Computed values

At the PBEsol level, Ca$_6$AlPbO$_2$ (Fm$\bar{3}$m, no. 225) shows a ΔE$_f$ of -1.47 eV/atom.